Calculations on substitutional phosphorus on the nitrogen site in beta-Si$_{3}$N$_{4}$ (N(6h) site, charge state 0, P displaced off-site on relaxation, defect density 1e20 cm⁻³, isotropic average) with r2SCAN + T-matrix and Boltzmann transport (remark: this method missed its lab check; may not be converged in the phonon mesh; this method makes the pure crystal's conductivity far too high) yield a defect contribution to the thermal resistivity at room temperature of 4.7 m K/kW.